Computed values

| Crystal | Symmetry | System | experiment | Functional | Remark | Result |
|---|---|---|---|---|---|---|
| Ge5Si3 | P1 | neutral Ge vacancy (site 10 of 10), 32-atom cell, Si-rich | - | PBE | - | formation energy 2.2 eV |
| tetragonal ordered Hf0.5Ti0.5O2(1 0 0) slab | P-42_1m | 4.8 Å film | - | PBEsol | doubtful: it includes the strain energy of another functional's geometry | surface energy 1.1 J/m² |
| monoclinic ruthenium cobalt silicide RuCoSi2 | P2_1 | - | - | PBE | - | density of states within about 0.2 eV of the Fermi level 0.378 states/eV per atom; spin polarisation near the Fermi level -16.40 %; largest spin moment on one atom 0.706 μB |
| rocksalt ZnO | - | - | density 6.91 g/cm³ (rock salt) | PBEsol | - | density 6.922 g/cm³; mean distance to the nearest neighbour 2.137 Å; mean distance from Zn to its 6 nearest neighbours 2.137 Å |
| LiAlS2 | P3m1 | (11-20) surface, 5.6 Å film | - | HSE03 | - | calculated band gap 3.7 eV |
| cubic sodium hydride NaH(1 1 0) slab | Fm-3m | 8.5 Å film | - | PET-OMat-S (machine-learned potential) | - | surface energy 0.5 J/m² |
| monoclinic Zr6CN5 | P2/m | P_N defect (site 3 of 3), 1 in 10 | - | LDA | doubtful: it includes the strain energy of another functional's geometry | substitution energy 3.6 eV |
| HfTi2Si3C6 | Cm | (010) surface, 9.7 Å film | - | PBE | - | mean distance to the nearest neighbour 1.917 Å; distance between the film's outermost nuclei 8.388 Å; shortest distance between two atoms 1.814 Å |